DFT results

| Formula | Symmetry | Case | Method | Remark | Result |
|---|---|---|---|---|---|
| triclinic Cd3ZnS3Te | P1, No. 1 | substitutional In on the Cd site (site 2 of 6), 1/12 substitution | PET-OMat-S (machine-learned potential) | - | substitution energy 0.4 eV |
| orthorhombic La2YPt4Ga3 | C222, No. 21 | substitutional Ge on the Ga site (8-fold site), 1/9 substitution | DFT-r2SCAN | - | density of states N(E) averaged over approximately EF ± 0.4 eV 0.589 states/eV per atom |
| FePt3 | P63/mmc | (0001) surface, 8.9 Å film | DFT-r2SCAN | - | largest single-site spin moment (m_max) 3.573 μB |
| ilmenite-type ZnSnO3(10-11) surface | R-3, No. 148 | 4.4 Å thin film | HISS | - | ionisation energy 8.6 eV |
| rhombohedral Mg4Pd5Bi4 | R3m, No. 160 | substitutional In on the Mg site (13-fold site), x_In = 6.25% | rev-vdW-DF2 | - | density of states N(E) averaged over approximately EF ± 0.4 eV 0.343 states/eV per atom |
| CaNb23Au8 | I-4m2 | - | DFT (LDA) | - | density of states N(E) averaged over approximately EF ± 0.4 eV 1.099 states/eV per atom |
| cubic Nb2MoCo(110) surface | Fm-3m, No. 225 | 4.4 Å thin film | DFT-r2SCAN | - | magnetic moment per atom 0.3 μB per atom |
| orthorhombic Ir5Pt(100) surface | Cmmm, No. 65 | 7.7 Å thin film | DFT-HSE06 | - | work function φ 5.8 eV |
| Zr2TaC2N | P3m1 | Si substituting for C (next to 3 Ta and 3 Zr), 1 in 8 | HSE12 | - | density of states N(E) averaged over approximately EF ± 0.4 eV 0.158 states/eV per atom |
| trigonal CsKZn2As2(11-20) surface | P-3m1, No. 164 | 10.5 Å thin film | TASK | - | calculated band gap 2.1 eV |
| trigonal MgCd7S8 | P3m1, No. 156 | substitutional Ag on the Cd site (site 2 of 3), 1/14 substitution | DFT-PBEsol | - | calculated energy gap between occupied and unoccupied states 0.000 eV |
| CaFeNiAs2 | - | (100)-oriented film, ~8 Å thick, outermost As replaced by Sb | DFT-PBEsol | - | calculated band gap 0.0 eV |
| monoclinic In6Al3GaP2As8 | C2, No. 5 | - | DFT-HSE06 | - | formation energy referenced to the Imm2 phases of In3Al2PAs4 and In3Ga2PAs4 -1.021 meV atom⁻¹ |
| orthorhombic BaAu2SnS4(010) surface | I222, No. 23 | 7.7 Å thin film | DFT-HSE06 | - | calculated smallest direct gap 2.947 eV |
| HfZrInAl | P4mm | - | DFT-PBEsol | - | density of states N(E) averaged over approximately EF ± 0.4 eV 0.668 states/eV per atom |
| tetragonal Pd12Ag3Ge | P4/mmm, No. 123 | neutral Ge on the Pd site (site 1 of 5), 32-atom cell, chemical potentials of the pure elements | DFT-r2SCAN | - | formation energy E_f -1.1 eV |
| trigonal NiPtBi2(11-20) surface | P-3m1, No. 164 | 10.7 Å thin film | DFT-r2SCAN | - | calculated band gap 0.0 eV |
| Ti5VGa6 | Immm | neutral Ga vacancy (next to 4 Ga, 6 Ti and 2 V), 36-atom cell, from the pure elements | DFT-r2SCAN | - | formation energy E_f 2.6 eV |
| tetragonal MnGa5 | I4/mcm, No. 140 | substitutional Ge on the Ga site (9-fold site), 1/20 substitution | DFT-PBEsol | doubtful | net magnetic moment of the simulation cell (spin only) 5.828 μB |
| Fe2Co2Al7 | C2/m | - | DFT-HSE06 | - | calculated band gap 0.0 eV |
| monoclinic Zr2Ti2TeSe4S3 | Pm, No. 6 | - | r²SCAN+D3(BJ) | - | formation energy from the elements -1.5 eV atom⁻¹ |
| Cd2Zn8Se7STe2 | C2 | - | DFT-HSE06 | doubtful: it includes the strain energy of another functional's geometry | formation energy referenced to the Imm2 phases of CdZn4Se4Te and CdZn4S4Te 2.135 meV atom⁻¹ |
| AlNbO4 | P2/c | (001) surface, 12.2 Å film | DFT-PBEsol | - | E_vac − E_CBM 4.0 eV |
| Pt3TeS4Se | - | neutral Te on the Se site in a sheet, 36-atom cell, chemical potentials of the pure elements | rev-vdW-DF2 | doubtful: it includes the strain energy of another functional's geometry | formation energy E_f 0.5 eV |